1. hydrolysis of the Si–O bond in Si(OH)₃-OTi(OH)₃ (titanium silicate cluster model) by water in aqueous solution, 3 further explicit waters, in pure water, associative path: PBE0-D3(BJ)/SMD//B3LYP-D4 (remark: this method missed its lab check; in ωB97M-V/SMD it lies below a neighboring minimum, so is no barrier from that side; includes the metal's uptake of water; the metal may hold too few waters; forms with a further bridge, which can be much lower, were left out) activation free energy ΔG‡ from the isolated reactants to TS1 at 25 °C (H transfer with formation of the Si-O bond) 59.8 kJ mol⁻¹, Gibbs free energy of TS2 (Si–O bond cleavage) relative to the separated reactants at 25 °C 72.0 kJ mol⁻¹
2. Si–F bond breaking by HF-assisted water attack on the Si(OSiH₃)₃–F cluster model of fluorinated SiO₂ in aqueous media, 3 further explicit waters, etchant at 1 mol/L, associative path: ωB97M-V/C-PCM//B3LYP-D4 (remark: this method missed its lab check; in ωB97M-V/SMD it lies below a neighboring minimum, so is no barrier from that side) activation free energy ΔG‡ from the isolated reactants to TS1 at 25 °C (H transfer with formation of the Si-O bond) 73.8 kJ mol⁻¹
3. the aqueous cleavage of the Ge-Si bond of Ge(SiH3)(OH)2-SiH3 (a cluster model of SiGe) by water (helped by ethylenediamine), 3 further explicit waters, etchant at 1 mol/L, associative path: LC-ωPBE-D3(BJ)/SMD//B3LYP-D4 (remark: this method missed its lab check; in ωB97M-V/SMD it lies below a neighboring minimum, so is no barrier from that side) activation free energy ΔG‡ from the isolated reactants to TS1 at 25 °C (H transfer with formation of the Ge-O bond) 40.0 kJ mol⁻¹
4. aqueous-phase scission of the silicon–oxygen bond in SiF₃-OSi(OH)₃ (a molecular model for SiO₂) by the F⁻ ion, 3 further explicit waters, etchant at 1 mol/L, associative path: LC-ωPBE-D3(BJ)/SMD//B3LYP-D4 (remark: this method missed its lab check; no saddle was found, so a constrained structure stands in for it; in ωB97M-V/SMD it lies below a neighboring minimum, so is no barrier from that side) ΔG_TS1 relative to the sum of the isolated reactants (Si–F bond making, T = 25 °C) 11.7 kJ mol⁻¹
5. SiF₃-N(SiH₃)₂ + NH₄⁺/HF₂⁻ reaction in water (Si–N cleavage, silicon nitride cluster model), 3 further explicit waters, etchant at 1 mol/L, its parts already together, associative path: r2SCAN-D4/SMD//B3LYP-D4 (remark: this method missed its lab check; in ωB97M-V/SMD it lies below a neighboring minimum, so is no barrier from that side) ΔG_TS1 relative to the sum of the isolated reactants (Si–F bond making, T = 25 °C) 28.8 kJ mol⁻¹
6. aqueous-phase scission by H₃PO₄ of the In–O linkage in the [In(OH)₃–OSi(OH)₃]⁻ cluster representing a silicate of indium, 3 further explicit waters, etchant at 1 mol/L, a path on which the metal first binds the new group: r2SCAN-D4/SMD//B3LYP-D4 (remark: this method missed its lab check; no saddle was found, so a constrained structure stands in for it; includes the metal's uptake of water; the metal may hold too few waters; forms with a further bridge, which can be much lower, were left out) ΔG_TS1 relative to the sum of the isolated reactants (In–O bond making, T = 25 °C) -45.8 kJ mol⁻¹
7. aqueous cleavage of the Hf-N bond of Hf(NH2)3-NHHf(NH2)3 (a cluster model of a nitrogen-rich nitride of Hf) by HCl, 3 further explicit waters, etchant at 1 mol/L, its parts already together, a path on which the metal first binds the new group: ωB97M-V/C-PCM//B3LYP-D4 (remark: this method missed its lab check; the vibrations don't confirm a saddle; includes the metal's uptake of water; the metal may hold too few waters; forms with a further bridge, which can be much lower, were left out) ΔG_TS1 relative to the sum of the isolated reactants (Hf–Cl bond making, T = 25 °C) -409.2 kJ mol⁻¹
8. cleavage of the Ge–Ge bond in the Ge cluster model Ge(GeH₃)₃-GeH₃ by aqueous HF₂⁻, 3 further explicit waters, etchant at 1 mol/L, direct path with no adduct: LC-ωPBE-D3(BJ)/SMD//B3LYP-D4 (remark: this method missed its lab check; no saddle was found, so a constrained structure stands in for it) Gibbs free energy of the first transition state (Ge-F bond formation and Ge-Ge bond cleavage) relative to the separated reactants at 25 °C 190.0 kJ mol⁻¹